MgPbSSe in P-6m2, (11-20) slab, 4.0 Å thick
functional: SCAN+rVV10
ionisation energy: 5.6 eV

ScSiTe3 in P-31m, sheet, 2 layers
functional: rev-vdW-DF2
ionisation energy: 5.5 eV

Ag2SnSe2Te in Cmc21, (010) slab, 7.5 Å thick
functional: HISS
ionisation energy: 5.9 eV

CdZn3S2Te2 in P3m1, (11-20) slab, 8.3 Å thick
functional: DFT-LDA
ionisation energy: 5.7 eV

Ga3Al2Sb5 in C2, (100) slab, 4.8 Å thick
functional: DFT (r2SCAN)
ionisation energy: 4.6 eV

Ag2PdO2 in C2/m, (110) surface, 5.6 Å film
functional: r2SCAN+rVV10
ionisation energy: 5.5 eV

CaLaAsSe in R3m, (11-20) slab, 6.4 Å thick
functional: HISS
ionisation energy: 3.9 eV

Li2HgSiSe4 in I-42m, (100) surface, 14.3 Å film
functional: optB86b-vdW
ionisation energy: 5.1 eV

Ba2AuSb, slab cut parallel to the (110) plane, thickness ≈ 12 Å, indices referred to the ordered cell
functional: hybrid DFT (HSE06)
ionisation energy: 3.1 eV

Cu2Ge3O8 in C2/m, (100) slab, 4.8 Å thick
functional: DFT (r2SCAN)
remark: not the ground state
ionisation energy: 6.4 eV

KN3 in R-3m, (11-20) slab, 6.2 Å thick
functional: DFT (r2SCAN)
ionisation energy: 4.8 eV

MoSTe, W on the Mo site (W(Mo)) (8-fold site) in a sheet, 1 in every 12 substituted
functional: r2SCAN+rVV10
ionisation energy: 5.3 eV

KLiCu2Br4 in I222, (001) surface, 12.5 Å film
functional: hybrid DFT (HSE06)
ionisation energy: 6.4 eV

Ca5MnP4 in Cm, (010) surface, 4.0 Å film
functional: r2SCAN+rVV10
remark: not the ground state
ionisation energy: 3.4 eV

NaAgC2 in P4/mmm, (110) slab, 10.5 Å thick
functional: DFT (r2SCAN)
ionisation energy: 5.4 eV

MgLa2VO6 in R-3, (11-20) slab, 11.1 Å thick
functional: hybrid DFT (HSE06)
ionisation energy: 5.5 eV

HgSe in Pmmn, (100) slab, 10.8 Å thick
functional: HISS+SOC
ionisation energy: 6.1 eV
observed: HgSe (F-43m): ionisation energy = 5.8 eV (photoelectric threshold)

Ga3AlPSb3 in P3m1, (11-20) slab, 8.4 Å thick
functional: DFT (r2SCAN)
ionisation energy: 5.1 eV

MgBe2P2 in P-3m1, (11-20) slab, 5.4 Å thick
functional: WC
ionisation energy: 5.1 eV

Y2LuScO6 in P-6m2, (11-20) surface, 3.6 Å film
functional: DFT (PBEsol)
ionisation energy: 5.4 eV

Cu2HfSSe2 in C2/m, (001) slab, 6.6 Å thick
functional: DFT (PBEsol)
ionisation energy: 4.3 eV

Fe2P2O7 in C2/m, (010) surface, 11.9 Å film
functional: hybrid DFT (HSE06)
remark: doubtful: the cells may differ in a second way, such as a distortion that only some of them made, so their differences needn't come from the stated change
ionisation energy: 5.7 eV

Rb2PdF3Br in Amm2, (110) slab, 9.0 Å thick
functional: r2SCAN+rVV10
remark: doubtful: the cells may differ in a second way, such as a distortion that only some of them made, so their differences needn't come from the stated change
ionisation energy: 4.9 eV

GaAl4N5 in I4/m, (110) surface, 18.3 Å film
functional: DFT (r2SCAN)
ionisation energy: 5.3 eV